DFT results

Compound  System  Theory  Remark  Zn 2p3/2 binding energy (referenced to the vacuum level of the adsorbate-free surface, calibrated to one measured line) [eV]
clean wurtzite ZnO(10-10)  surface Zn atom (bonded to 3 O, and to F of the adsorbate; level with the adsorbate-free surface's top heavy atom) beside the adsorbed product of the step WF6 → WF5* + F*, coverage 0.75 per nm²  PBEsol ΔSCF on r²SCAN+rVV10 geometries  its lab check passed, but had no case like this; its calibration, in a metal, may not carry over; the product may have lower forms  1026.26